Simulation summary

* C19H15F3N2 [P-1]: r²SCAN+rVV10 me* 7.60 m0
* genthelvite (Zn₄Be₃Si₃O₁₂S): r2SCAN meta-GGA me* 0.45 m0
* LiTaO₃ (lithium metatantalate) [Pnma]: r2SCAN meta-GGA me* 1.10 m0
* Ba₂HfSnO₆ [Fm-3m]: r2SCAN meta-GGA me* 0.39 m0
* Na₄U₃S₈ [R-3m]: r²SCAN+rVV10 me* 3.00 m0
* CaGe2P2 [P42mc]: r2SCAN meta-GGA me* 0.43 m0
* BaCdOS [P63mc]: r2SCAN meta-GGA me* 0.29 m0
* CrS₂ (chromium disulfide) [R3m]: r²SCAN+rVV10 me* 3.90 m0
* Ba₂SrI₆ [P-62m]: r²SCAN+rVV10 me* 0.52 m0
* K₃FeO₄ (potassium ferrate(V)) [Pnma]: r²SCAN+U me* 18.00 m0
* SrGaGeH [P3m1]: r2SCAN meta-GGA me* 0.27 m0
* Sr₂BiSbO₆ [C2/m]: r2SCAN meta-GGA me* 0.45 m0
* cubic perovskite potassium trifluoromanganate [Pm-3m]: r²SCAN+U me* 0.53 m0
* CuFeF6 [Fm-3m]: r²SCAN+U me* 1.50 m0
* CsNa2Cd2F7 [I4/mmm]: r2SCAN meta-GGA me* 0.50 m0
* TlAcSe₂ [R-3m]: r²SCAN+rVV10 me* 0.83 m0
* RbB₃O₅ (rubidium triborate) [P2₁2₁2₁]: r2SCAN meta-GGA me* 0.58 m0
* B₂TeO₅ [C2/c]: r²SCAN+rVV10 me* 3.00 m0
* Rb₄Re₆S₁₃ [C2/c]: r²SCAN+rVV10 me* 1.90 m0
* Tl₃Co₂PaO₆ [C2/m]: r²SCAN+U me* 0.49 m0
* Na₂PuF₆ [Immm]: r2SCAN meta-GGA me* 15.00 m0
* LiTl₂VCl₆ [C2/m]: r²SCAN+U+rVV10 me* 10.00 m0
* Ba₄TiIr₂O₁₀ [Cmc2₁]: r2SCAN meta-GGA me* 9.70 m0
* Sr₂ScAlTe₅ [Cmc2₁]: r²SCAN+rVV10 me* 0.59 m0
* RaWN₃ [C2/m]: r2SCAN meta-GGA me* 2.80 m0
* ordered ScI₀.₅Br₁.₅ [C2/m]: r²SCAN+rVV10 me* 3.10 m0
* K₂UTiTe₄ [P2/m]: r²SCAN+rVV10 me* 0.83 m0
* Na₂Sb(SO₄)F₃ [Cmce]: r2SCAN meta-GGA me* 2.60 m0
* KPaO₂Se [P4mm]: r2SCAN meta-GGA me* 15.00 m0
* Cd₄TeSe₂S [I-42m]: r²SCAN+rVV10 me* 0.11 m0
* NaDySeS [R3m]: r2SCAN meta-GGA me* 0.53 m0
* KAl(CO3)(OH)2 [Cmcm]: r2SCAN meta-GGA me* 0.63 m0